First-principles data

RPBE on r2SCAN geometries predicts that La on Nb's site in NbSi2 (P6222) (remark: not checked against measurements) has a defect formation energy of dissolved La, chemical potentials fixed by bulk La and bulk Nb of 4.00 eV.

PBEsol on r2SCAN geometries gives Hf replacing Si (Hf(Si)) in ZrSi2 (Cmcm) (most favorable crystallographically distinct site) (remark: not checked against measurements) a defect formation energy of dissolved Hf, chemical potentials fixed by bulk Hf and bulk Si of 1.40 eV.